formula  symmetry  theory  formation enthalpy [eV atom⁻¹]
CuGeTeO$_{6}$  C2/c  DFT (r2SCAN)  -1.18